Computed values

According to BEEF-vdW, Sn substituting for In (Sn_In) in cubic Mg7In [Fm-3m, cubic] (1 in 8) (remark: doubtful) has a substitution energy of -0.1 eV. According to DFT (LDA), 1T-HfTe2 (remark: doubtful) has a density of states within about 0.4 eV of the Fermi level of 0.269 states/eV per atom. According to DFT-PBEsol, monoclinic CaEuPBr [P2/m, monoclinic] has a formation energy of -1.6 eV per atom. According to DFT-PBEsol, trigonal Hg3Mg6SeS5Te3 [P31m, trigonal] has a formation energy of -0.9 eV per atom. At the DFT-HSE06 level, the neutral Y vacancy (V_Y) in hexagonal MgYZn4 [P6/mmm, hexagonal] (36-atom cell, from the pure elements) (remark: doubtful: it includes the strain energy of another functional's geometry) shows a formation energy of 3.3 eV. According to DFT-PBEsol, the (001) face of tetragonal CaAg4P2 [P4_2/mnm, tetragonal] (8.2 Å film) has a density of states within about 0.2 eV of the Fermi level of 0.358 states/eV per atom. According to DFT-HSE06, the (11-20) face of rhombohedral Hf3RhS6 [R-3, rhombohedral] (9.1 Å film) has a computed band gap of 0.0 eV. According to HSEsol, the (010) surface of PbCd3Se2Te2 [Amm2] (5.0 Å film) has a computed band gap of 1.4 eV. According to DFT-HSE06, triclinic K2Y2Si2SeS7 [P1, triclinic] has a formation energy of -1.6 eV per atom. At the rVV10 level, Ru substituting for Fe (Ru_Fe) in monoclinic NbFeSe2 [P2_1/c, monoclinic] (1 in 8) shows a density of states within about 0.4 eV of the Fermi level of 0.586 states/eV per atom, a spin polarisation near the Fermi level of -16.95 %, a net spin moment of the cell of 13.12 μB and a largest spin moment on one atom of 2.262 μB. At the DFT (LDA) level, monoclinic Cu4AuSn [C2, monoclinic] (remark: doubtful) shows an energy of mixing from Au5Sn and Cu5Sn in the R32 structure of -15.57 meV/atom. According to DFT-r2SCAN, a neutral Sc-on-Sn antisite in Sc3SnCN [P-3m1] (36-atom cell) (remark: doubtful: the average over energy may be far from the value at the Fermi level itself, and can even change the other way) has a density of states within about 0.4 eV of the Fermi level of 0.389 states/eV per atom.